DFT results

We ran ωB97M-V//r2SCAN+rVV10 on the reaction Zr(OCH3)3* + F* → Zr vacancy + ZrF(OCH3)3(g) at a top Zr atom (originally bonded to 6 F; already out on the surface, 6.4 Å from its lattice site) on fluorinated (1̄11) surface of monoclinic ZrO₂ with 18.0 F atoms per nm² (reconstructed surface, 1.33 nm² cell) (remark: not checked against measurements; includes a rearrangement of the surface; the surface has many rebuilt forms, and lower ones may exist; the surface is metastable, as it has a lower form) and found that its energy required for desorption of the etch product is 3.67 eV. We ran ωB97M-V//r2SCAN+rVV10 on the reaction Al(PMe3)* + 3 F* → Al vacancy + AlF3(PMe3)(g) at a top Al atom (originally bonded to 6 F) on six-coordinate site of α-AlF₃(011̄2) (cell area 1.92 nm²) (remark: not checked against measurements; a state may be metastable) and found that its energy required for desorption of the etch product is 5.72 eV. When the reaction Zr(OH)3* + F* → ZrF(OH)3(g) at the added Zr atom (originally bonded to 6 F) on β-ZrF₄(100) with one ZrF₄ adunit (cell area 1.54 nm²) is calculated with HSE06-D3(BJ)//r2SCAN+rVV10 (remark: not checked against measurements), the energy required for desorption of the etch product is 2.46 eV. When the reaction HfH3* + F* → HfH3F(g) at the added Hf atom (originally bonded to 6 F) on HfF4(100) with one added HfF4 unit (1.52 nm² cell) is calculated with HSE06-D3(BJ)//r2SCAN+rVV10 (remark: not checked against measurements), the energy required for desorption of the etch product is 2.47 eV.